Computed values

Calculations on monoclinic Li$_{3}$Nd$_{2}$(BO$_{3}$)$_{3}$ (space group P2$_{1}$/c) with r2SCAN meta-GGA (remark: 4f moments left out) yield a change in total magnetic moment of the cell on removing one Li atom of 0.00 Bohr magnetons. With r2SCAN meta-GGA, we obtain for tetragonal lithium neodymium titanium oxide (LiNdTiO$_{4}$) (space group P4/nmm) (remark: 4f moments left out) a change in total magnetic moment of the cell on removing one Li atom of 0.00 Bohr magnetons.